Within harmonic transition-state theory on rev-vdW-DF2, Ir(CH<sub>2</sub>CHCH<sub>2</sub>)<sub>3</sub>* + O* → Ir(CH<sub>2</sub>CHCH<sub>2</sub>)<sub>2</sub>(CH<sub>2</sub>CHCH)* + OH* on Ir(100) (remark: this method missed its lab check on barriers; a lower path, on which other bonds change too, may exist) is found to have a log10 of the forward rate constant in s⁻¹ at 200 °C, per site at unit coverages of 10.5, a log10 of the forward rate constant in s⁻¹ at 300 °C, per site at unit coverages of 11.0, a log10 of the forward rate constant in s⁻¹ at 400 °C, per site at unit coverages of 11.3 and a log₁₀(k_−1/s⁻¹), reverse step, per site with θ = 1 for each reacting adsorbate, T = 300 °C of -21.9. interstitial C in a stack of amorphous HfO2 between TiN(001) electrodes (in the electrode's outer plane at interface 1, 8.6×10¹³ per cm²) was studied in hybrid DFT (HSE06) (remark: one site in one model; not checked against measurements), where its formation energy at the electrode's Fermi level (against graphite) equals 1.80 eV. Within DFT (r2SCAN), a regular C-C bond with added Cl near the interface of SiO2 on the polar faces of 4H-SiC (model 4) (1.1 Å into the 4H-SiC from interface 1, the Si face, (0001), of 4H-SiC against SiO2) (remark: one site in one model; the defect moves or rebonds away from this site; the passivant doesn't stay bonded at the defect; not checked against measurements) is found to have an energy required to remove the Cl atom to a free neutral atom at fixed defect charge +1 of 2.52 eV. An O atom (of a hydroxyl; neighbours Ga at 1.88 Å (which has 5 O), Zn at 1.90 Å (4 O); H at 0.989 Å; 0.99 Å from the defect) at interstitial H (charge +1; as a hydroxyl; nearest metals Ga at 2.4 Å, Zn at 2.5 Å, Zn at 2.6 Å, Ga at 2.7 Å and Ga at 3.0 Å) in amorphous Ga-Zn oxide (Ga:Zn = 2:1) was studied in HSE06 on r²SCAN geometries (remark: such values missed their lab check; a learned potential made the glass; includes a lasting rearrangement of the glass), where its nuclear quadrupole coupling constant C_Q of ¹⁷O equals 6.47 MHz and its η<sub>Q</sub> equals 0.41. Within DFT (r2SCAN), Cl substituting for Si at the coincidence interface of Si-terminated NiSi2(111) with N-terminated TiN(111) (substituting for Si 3.2 Å from the interface plane, one solute atom per 0.88 nm², matched at 7:12 surface cells, rotated by 10.9°, TiN strained by -2.8% and -2.8%) (remark: not checked against measurements; an idealized interface, with no sites tried inside the TiN) is found to have an energy change on moving the solute from a substitutional site in bulk NiSi<sub>2</sub> to the segregation site of -1.61 eV. Within scalar-relativistic r²SCAN, an isolated pair of neutral Re and Ir atoms (lowest electronic state found, relative to the separate atoms) (remark: not checked against measurements) is found to have an interaction energy at a separation of 0.45 Å of 7595.9 eV, an interaction energy at a separation of 0.5 Å of 5333.9 eV, an interaction energy at a separation of 0.6 Å of 2696.1 eV, an interaction energy at a separation of 0.7 Å of 1472.9 eV, an interaction energy at a separation of 0.8 Å of 839.6 eV and an interaction energy at a separation of 0.9 Å of 491.1 eV. Within hybrid DFT (HSE06), Ge substituting for La neighboring N substituting for O in hexagonal lanthanum sesquioxide (charge +1, spin 1/2, on the O site with 4 La at a mean 2.39 Å, about C1 symmetry, nucleus: La with 6 O at 2.35 to 2.75 Å and 1 N at 2.61 Å, 2.61 Å from the atom with the most spin) (remark: this charge is never the stable one; the isotropic part lacks core polarization) is found to have a smallest-magnitude principal value of the ¹³⁹La hyperfine tensor of -4.54 MHz, a ¹³⁹La A-tensor principal component (intermediate in magnitude) of -5.63 MHz and a ¹³⁹La A-tensor principal component (largest in magnitude) of 17.9 MHz. The etch step (*Ge)2(*GeH)Ge• + COF2(g) → (*Ge)2(*GeH)GeF + COF(g) (the dangling bond taking F from COF2) on Ge(100)(2×1) with two H atoms per dimer (one on each Ge) (1.28 nm² cell) was studied in HSE06-D3(BJ)//r²SCAN+rVV10 (remark: its k-points omit Γ, so the gap may be too wide), where its lowest unoccupied energy level of the slab relative to vacuum after the reaction step and removal of any gaseous product equals -3.66 eV.